First-principles data

| crystal | system | functional | remark | fraction of the VBM probability density in layer 6 from the bottom [%] | vacuum-aligned CBM at K (top-side vacuum reference) [eV] | fraction of the CBM state localized on layer 1 from the bottom [%] | fraction of the CBM state localized on layer 2 from the bottom [%] | fraction of the CBM state localized on layer 3 from the bottom [%] | fraction of the CBM state localized on layer 4 from the bottom [%] |
|---|---|---|---|---|---|---|---|---|---|
| a 6-layer stack of MoS2 in AbA BcB AbA CaC BcB CaC stacking | sites lettered from the bottom, anions in capitals | HSE06 on r2SCAN+rVV10 geometries | not checked against measurements | 0.00 | -4.268 | 0.00 | 0.00 | 0.00 | 0.00 |